First-principles data

rhombohedral ordered Zr0.5Ti0.5N (space group R-3m), under 10 GPa pressure
functional: PBE
average DOS within approximately ±0.2 eV of the Fermi level: 0.388 states/eV per atom

rutile SnO2, uniaxial strain ∥ [001]: +3%
functional: PBEsol
frequency of the lowest Γ-point optical mode (negative values denote imaginary frequencies): 111.0 1/cm

hexagonal MgPbS2 (space group P-6m2)
functional: rev-vdW-DF2
theoretical density: 4.127 g/cm³
mean NN distance: 2.547 Å
lattice parameter along the a axis: 4.081 Å
unit cell dimension c: 16.49 Å
mean distance between the magnesium site and the 3 closest atoms: 2.372 Å

bcc Fe (space group Im-3m)
functional: SevenNet-0 (machine-learned potential)
bulk modulus K: 96 GPa
experiment: bulk modulus 173 GPa (α, bcc, single crystal, 298 K, derived from measured single-crystal elastic constants)

NaCuS (space group P4/nmm), +1% biaxial strain in the (001) plane
functional: WC
m_e*: 0.10 mₑ

trigonal VTaCN (space group P31m), uniaxial strain ∥ [11-20]: -0.75%
functional: r2SCAN
unit cell dimension c: 5.516 Å
theoretical density: 10.66 g/cm³
mean NN distance: 2.135 Å
minimum first-shell distance around V: 2.102 Å
maximum distance from V to its first-shell neighbors: 2.139 Å
strain averaged over the two transverse directions: 0.163 %

CuPt-ordered GaP0.5As0.5 (space group R3m)
functional: RPBE
m_e*: 0.05 mₑ

orthorhombic AlB3N4 (space group Imm2), under 1.5 GPa pressure
functional: HSE06@PBE
calculated E_g: 3.80 eV

monoclinic CoMnCl2Br2 (space group C2/m)
functional: rVV10
remark: not the ground state
E_f: -0.88 eV/atom

orthorhombic ordered Zr0.5Ti0.5O2 (space group Pmma), uniaxial strain ∥ [010]: +1.5%
functional: PBEsol
lattice parameter along the a axis: 3.886 Å
cell parameter along the b axis: 3.938 Å
unit cell dimension c: 10.06 Å
theoretical density: 4.380 g/cm³
mean NN distance: 1.987 Å
minimum first-shell distance around Zr: 2.033 Å
experiment: unstrained Zr0.5Ti0.5O2 (orthorhombic, Pbcn): density 5.15 g/cm³ (theoretical density from unit cell)

MoSSe, sheet
functional: PW91
remark: doubtful
EA: 3.81 eV

Ir2NiCuAl4 (space group Cmmm), +1.2% uniaxial strain along [010]
functional: PBEsol
volume per atom: 12.9 Å³/atom

In2GeSiO7 (space group Cm)
functional: r2SCAN
calculated E_g: 3.15 eV

trigonal Sn3STe2 (space group P-3m1)
functional: SevenNet-0 (machine-learned potential)
remark: without LO-TO splitting
highest phonon wavenumber at q = 0 (without LO–TO splitting): 185 1/cm

orthorhombic V2Ti3N5 (space group Immm), uniaxial strain ∥ [100]: -1.5%
functional: r2SCAN
average DOS within approximately ±0.2 eV of the Fermi level: 0.623 states/eV per atom
strain energy: 3.032 meV/atom
uniaxial stress (tension positive): -6.749 GPa

sinoite (Si2N2O), (010)-plane biaxial strain: +1.2%
functional: LDA
calculated min. direct gap: 4.673 eV

orthorhombic TiZrSr2O6 (space group Amm2), input geometry with Cm symmetry
functional: LDA
remark: doubtful: it includes the strain energy of another functional's geometry
ΔE (vs. Amm2 phase): -0.01 meV/atom

ScGaAl2Sb4 (space group Cm)
functional: PBE
remark: doubtful
m_e*: 0.09 mₑ

BiSbTe3, sheet, +0.75% biaxial strain in its plane
functional: PBE+D3
EA: 3.80 eV

orthorhombic WNbCN (space group Pmm2)
functional: PBEsol
frequency of the lowest Γ-point optical mode (negative values denote imaginary frequencies): 203.6 1/cm

trigonal TaCdSb2 (space group P3m1)
functional: PBEsol
average DOS within approximately ±0.2 eV of the Fermi level: 0.882 states/eV per atom
Fermi-surface average of v_F: 1.666 10⁵ m/s

orthorhombic ZnCd2BeSe4 (space group Pmm2)
functional: PET-OMat-S (machine-learned potential)
volume per atom: 24.8 Å³/atom

orthorhombic In4NAs3 (space group Amm2)
functional: PBEsol
volume per atom: 24.6 Å³/atom

merenskyite (PdTe2), under 3 GPa pressure
functional: r2SCAN
remark: doubtful
Fermi-surface average of v_F: 6.900 10⁵ m/s